Computed values

r2SCAN+rVV10 predicts that Pm-3m K3OI(110) on P63/mmc InSe(0001) has a separation work of 0.277 J/m^2, a shortest interatomic distance across the interface of 3.15 Å and a potential step due to the interface dipole of -2.53 eV.
r2SCAN+rVV10 predicts that the TiAlN<sub>2</sub>(001) [rock salt (100)]/BaI<sub>2</sub>(100) interface (remark: this method failed a lab check: work of separation) has a separation work of 0.448 J/m^2.
r2SCAN+rVV10 gives F-43m AlSb(110) on F-43m ScNiBi(110) a separation work of 1.89 J/m^2, a shortest interatomic distance across the interface of 2.57 Å and a potential step due to the interface dipole of 0.107 eV.
r2SCAN+rVV10 gives the YGa<sub>2</sub>(0001)/AlTi<sub>4</sub>N<sub>3</sub>(0001) interface, lattice match 2 a separation work of 3.99 J/m^2, a shortest interatomic distance across the interface of 2.57 Å and a work function of YGa<sub>2</sub> minus that of AlTi<sub>4</sub>N<sub>3</sub> of -0.152 eV.